1. tantalum [Im-3m, No. 229], exchange of a solute Ge atom with a neighboring Ta vacancy, 2.86 Å jump with fractional vector 0.5, 0.5, 0.5: RPBE (remark: not checked against measurements) migration energy Em 0.33 eV
2. rhodium [Fm-3m, No. 225], exchange of a solute Zn atom with a neighboring Rh vacancy, 2.69 Å jump with fractional vector 0, 0.5, 0.5: r²SCAN (remark: not checked against measurements) migration energy Em 0.65 eV
3. vanadium disilicide [P6_222, No. 180], hop of a host Si atom into an adjacent Si vacancy, 2.56 Å jump with fractional vector 0.33, 0.65, 0: RPBE (remark: not checked against measurements) migration energy Em 0.50 eV
4. aluminum [Fm-3m, No. 225], exchange of a solute Ga atom with a neighboring Al vacancy, 2.83 Å jump with fractional vector 0, 0.5, 0.5: GGA-PBEsol (remark: not checked against measurements) migration energy Em 0.37 eV
5. vanadium trialuminide [I4/mmm, No. 139], vacancy-mediated V self-diffusion jump, 3.75 Å jump with fractional vector -1, 0, 0, D022 structure: r²SCAN (remark: not checked against measurements; not relaxed in its magnetic state) migration energy Em 6.71 eV
6. hafnium disilicide [Cmcm, No. 63], hop of a host Hf atom into an adjacent Hf vacancy, 3.64 Å jump with fractional vector 0, 0, -1: GGA-PBEsol (remark: not checked against measurements; another atom leaves its site on the way) migration energy Em 5.72 eV
7. ZrAl [Cmcm, No. 63], hop of a host Zr atom into an adjacent Zr vacancy, 4.08 Å jump with fractional vector 0, 0.32, 0.5: GGA-PBEsol (remark: not checked against measurements) migration energy Em 3.53 eV
8. copper [Fm-3m, No. 225], exchange of a solute Si atom with a neighboring Cu vacancy, 2.53 Å jump with fractional vector 0, 0.5, 0.5: GGA-PBEsol (remark: not checked against measurements) migration energy Em 0.70 eV
9. Ni5Al3 [Cmmm, No. 65], hop of a host Al atom into an adjacent Al vacancy, 3.31 Å jump with fractional vector 0.5, 0.06, 0, from the 4j Al site to an equivalent one, with the a axis shorter than b: GGA-PBEsol (remark: not checked against measurements) migration energy Em 2.68 eV
10. silver [Fm-3m, No. 225], exchange of a solute Rh atom with a neighboring Ag vacancy, 2.9 Å jump with fractional vector 0, 0.5, 0.5: RPBE (remark: not checked against measurements) migration energy Em 0.99 eV
11. Al3Zr [Pm-3m], jump of one host Zr atom into a neighboring Zr vacancy, 4.09 Å jump with fractional vector 1, 0, 0: GGA-PBEsol (remark: not checked against measurements; may depend on the cell's size; another atom leaves its site on the way) migration energy Em 5.46 eV
12. Nb [Im-3m], jump of one solute Pd atom into a neighboring Nb vacancy, 2.86 Å jump with fractional vector 0.5, 0.5, 0.5: GGA-PBEsol (remark: not checked against measurements) migration energy Em 1.14 eV